{"compound": "ordered Mg0.5Zn0.5O", "space_group": "C2/m", "system": "biaxially strained by -3% in the (001) plane", "method": "r²SCAN", "strain-induced change in total energy [meV/atom]": 21.54, "average in-plane normal stress (+ tensile, − compressive) [GPa]": -12.50}
{"compound": "Cr1 Fe1 Ta2", "space_group": "P4/mmm", "method": "MACE-MPA-0 (machine-learned potential)", "volume per atom [Å³/atom]": 14.5}
{"compound": "chalcopyrite CuGaTe2", "system": "+3% strain applied along the [100] axis", "method": "HSE", "effective mass of electrons [m_e]": 0.10}
{"compound": "Ir3Co4", "space_group": "R3m", "system": "-1% uniaxial strain along [1-100]", "method": "GGA-PBEsol", "volume per atom [Å³/atom]": 12.2}
{"compound": "Ca1 Cu2 O3", "space_group": "Cmmm", "method": "r2SCAN+rVV10", "electronic DOS in a window of about ±0.2 eV centered on the Fermi energy [states/eV per atom]": 0.323}
{"compound": "Ge2 Hf2 Nb1", "space_group": "P4/mbm", "method": "HSE", "electronic DOS in a window of about ±0.2 eV centered on the Fermi energy [states/eV per atom]": 0.314}
{"compound": "rock-salt CdO", "method": "rev-vdW-DF2", "electronic DOS in a window of about ±0.4 eV centered on the Fermi energy [states/eV per atom]": 0.313, "frequency of the highest optical mode at Γ in the computed cell [cm-1]": 403.5}
{"compound": "Cu1 Ge4 Lu2 Rh1", "space_group": "Amm2", "method": "r²SCAN", "volume per atom [Å³/atom]": 18.1}
{"compound": "La1 O6 Sc2 Ti1", "space_group": "R3", "method": "LDA", "net magnetic moment μ [μB/atom]": 0.10}
{"compound": "Cu6 Ge1 In1", "space_group": "P4/mmm", "method": "PET-OMat-S (machine-learned potential)", "E_f [eV per atom]": 0.02}
{"compound": "Cu1 Ru1 Sc1 Sn1", "space_group": "F-43m", "system": "same cell size and shape as ScCoCuSn", "method": "GGA-PBEsol", "K0 [GPa]": 197}
{"compound": "In1 Nb1 O4", "space_group": "P2/c", "system": "biaxially strained by -1% in the (001) plane", "method": "DD-RSH-CAM", "calculated minimum direct band gap [eV]": 6.101}
{"compound": "Ir1 Ru1 Y1", "space_group": "Imma", "system": "biaxially strained by -3.6% in the (001) plane", "method": "GGA-PBEsol", "strain-induced change in total energy [meV/atom]": 34.61, "average in-plane normal stress (+ tensile, − compressive) [GPa]": -9.119}
{"compound": "C4H4O2", "space_group": "P2_1", "method": "r2SCAN+D3(BJ)", "effective mass of electrons [m_e]": 1.83}
{"compound": "F1 In1 N1", "space_group": "C2/m", "method": "rVV10", "lattice parameter a [Å]": 5.226, "unit-cell parameter b [Å]": 5.097, "mass density [g/cc]": 3.930, "mean NN distance [Å]": 1.929, "interaxial angle β in the conventional cell [°]": 104.9}
{"compound": "Ba1 Ca1 Se3 Zn1", "space_group": "Cm", "method": "HSE", "remark": "doubtful: it includes the strain energy of another functional's geometry", "energy difference ΔE with respect to the Cmcm ordered configuration [meV/atom]": 81.95}
{"compound": "Ni8 P1 Sb2", "space_group": "C2/m", "method": "HSE", "E_f [eV per atom]": -0.29}
{"compound": "As1 Ga3 In3 N5", "space_group": "Pm", "method": "HSEsol", "calculated minimum direct band gap [eV]": 1.100}
{"compound": "N2 O1", "space_group": "Pnma", "system": "strained +3.38% in shear between [001] and [100]", "method": "GLLB-SC", "remark": "doubtful", "hole conductivity effective mass (directional harmonic mean) [m_e]": 4.725}
{"compound": "Ca2 Ga1 Ir1 O6", "space_group": "C2/m", "system": "biaxially strained by +1.5% in the (010) plane", "method": "r²SCAN", "first-shell Ir bond distance (max.) [Å]": 2.004, "ε⊥ (normal to the (010) plane) [%]": -1.393}
{"compound": "Al2 N4 Si1 Zn1", "space_group": "I-42m", "method": "PET-MAD-S 1.6 (machine-learned potential)", "volume per atom [Å³/atom]": 10.3}
{"compound": "Al2 Au2 Sc3 Zn2", "space_group": "Cm", "method": "optB88-vdW", "electronic DOS in a window of about ±0.2 eV centered on the Fermi energy [states/eV per atom]": 0.611}
{"compound": "ordered Ag2Cd0.5Hg0.5SnS2Se2", "space_group": "P1", "system": "under 1 GPa pressure", "method": "HSE", "calculated minimum direct band gap [eV]": 0.912}
{"compound": "Lu1 Ni2 Ru6 Sc3", "space_group": "R3m", "method": "PET-OMat-S (machine-learned potential)", "volume per atom [Å³/atom]": 15.9}
{"compound": "fluorite-type PbO2", "method": "r²SCAN", "electronic DOS in a window of about ±0.2 eV centered on the Fermi energy [states/eV per atom]": 0.254, "Fermi-surface average of vF [10⁵ m/s]": 2.117, "energy difference ΔE vs. the rutile-type polymorph [meV/atom]": 117.1}
{"compound": "AgAu5In4Sb4", "space_group": "P-1", "method": "LDA", "electronic DOS in a window of about ±0.4 eV centered on the Fermi energy [states/eV per atom]": 0.379}
{"compound": "Lu3Se2S", "space_group": "Immm", "method": "PET-MAD-S 1.6 (machine-learned potential)", "G_VRH [GPa]": 47.92, "Hill-averaged Young's modulus [GPa]": 123.0, "Poisson's ratio (Hill)": 0.284, "longitudinal sound velocity vl (polycrystalline) [km/s]": 4.129, "transverse elastic wave velocity in the polycrystal [km/s]": 2.269, "θD^el [K]": 271.9}
{"compound": "Cr5 Fe3 Mn3 Si5", "space_group": "R3m", "system": "+3% equibiaxial strain in (0001), other strain components zero", "method": "GGA-PBEsol", "remark": "doubtful", "net magnetic moment μ [μB/atom]": 0.03}
{"compound": "BaGa2HfO6", "space_group": "R-3", "method": "r²SCAN", "K0 [GPa]": 111}
{"compound": "TaCoIrNi", "space_group": "Pmmm", "method": "HSE", "net magnetic moment μ [μB/atom]": 0.27}
{"compound": "Pb4S3Te", "space_group": "C2/m", "system": "+0.75% uniaxial strain along [100]", "method": "GGA-PBEsol", "calculated Eg [eV]": 0.31}
{"compound": "ordered In0.5Ga2.5BP4", "space_group": "R3m", "system": "+0.8% strain applied along the [0001] axis", "method": "r²SCAN", "strain-induced change in total energy [meV/atom]": 0.749, "uniaxial stress σ (positive in tension) [GPa]": 1.619}